Computed values

α-cristobalite SiO2(101) with 4.9 single silanols per nm², etch step (*O)Si(CH3)3 + HF(g) → *OH + SiF(CH3)3(g) (HF breaking the last Si-O back bond), 1.63 nm² cell / r2SCAN+rVV10 (remark: charges from the smooth valence density) / Bader charge on the reacting O in the TS -1.57 e / Bader charge on the reacting Si in the TS 2.87 e / Bader charge on the reacting F in the TS -0.83 e / Bader charge on the reacting H in the TS 0.73 e
a-Al2O3 slab with 7.2 surface OH per nm², reaction [C5H7O2]* + Mo(cht)(CO)3 → [C5H7O2]Mo(cht)(CO)2* + CO (Mo(cht)(CO)3 = tricarbonyl(cycloheptatriene)molybdenum) at a full inhibitor layer of acetylacetone (enol) (bound by Hacac + OH* → C5H7O2* + H2O; 3.6 per nm²), surface cell area 1.11 nm² / r2SCAN+rVV10 (remark: an unconfirmed saddle; one patch of a glass that a learned potential made; the slab has a lower form) / Bader charge on the reacting O atom in the transition state -1.24 e / Bader charge on the reacting Mo atom in the transition state 1.45 e / Bader charge on the reacting C atom in the transition state 1.10 e
a-HfO2 slab with 6.7 surface OH per nm², reaction O-H* + MoO2Br2 → O-MoO2Br* + HBr, surface cell area 1.19 nm² / r2SCAN+rVV10 (remark: one patch of a glass that a learned potential made) / Bader charge on the reacting O atom in the transition state -1.21 e / Bader charge on the reacting H atom in the transition state 0.57 e / Bader charge on the reacting Mo atom in the transition state 2.61 e / Bader charge on the reacting Br atom in the transition state -0.64 e